Crystal & System & Method & Remark & Log10 of the equilibrium fractional coverage by the intact molecule, ignoring reactions (250 °C) \\
\hline
bare TiN(100) & bis(ethylcyclopentadienyl)ruthenium adsorbed on a full inhibitor layer of p-toluidine (bound by toluidine → C7H8N* + ½ H2; 5.6 per nm²), 1.78 nm² cell, gas at 10 Pa & transition-state theory on rev-vdW-DF2//r2SCAN+rVV10 & not checked against measurements; with estimated vibrations & -10.3 \\
clean (110) surface of tungsten & (cyclopentadienyl)tris(dimethylamido)hafnium adsorbed on a full inhibitor layer of aniline (bound by aniline → C6H6N* + ½ H2; 2.7 per nm²), 1.48 nm² cell, gas at 10 Pa & transition-state theory on optB88-vdW//r2SCAN+rVV10 & not checked against measurements; with estimated vibrations & -5.3 \\
($\bar{1}$11) facet of monoclinic HfO$_{2}$ bearing 2.3 terminal and 6.9 bridging chlorine atoms per square nanometer & tetrakis(dimethylamido)hafnium adsorbed, 1.31 nm² cell, gas at 10 Pa & transition-state theory on rev-vdW-DF2//r2SCAN+rVV10 & not checked against measurements; includes the strain of a crowded layer & -10.1 \\
clean (0001) surface of ruthenium & H2 adsorbed on a full inhibitor layer of 1,3-dimethylimidazol-2-ylidene (bound by IMe → C5H7N2* + ½ H2; 3.8 per nm²), 1.57 nm² cell, gas at 10 Pa & transition-state theory on optB88-vdW//r2SCAN+rVV10 & r2SCAN+rVV10 missed its lab check on layers' densities and losses & -7.1 \\
clean (111) surface of copper & (2,4-dimethylpentadienyl)(ethylcyclopentadienyl)ruthenium adsorbed on a full inhibitor layer of butanethiol (bound by BuSH → C4H9S* + ½ H2; 6.1 per nm²), 1.48 nm² cell, gas at 10 Pa & transition-state theory on rev-vdW-DF2//r2SCAN+rVV10 & not checked against measurements; with estimated vibrations & -12.0 \\
amorphous SiO$_{2}$ with 4.1 OH per 100 Å² of surface & tetrakis(dimethylamido)hafnium adsorbed on a full inhibitor layer of octylphosphonic acid (bound by OctPO3H2 + OH* → PC8H18O3* + H2O; 4.1 per nm²), less one molecule per cell,, 1.45 nm² cell, gas at 10 Pa & transition-state theory on r2SCAN+rVV10 & not checked against measurements; one patch of a glass that a learned potential made; the reference layer relaxed to a lower form; the slab has a lower form; with estimated vibrations & -7.9 \\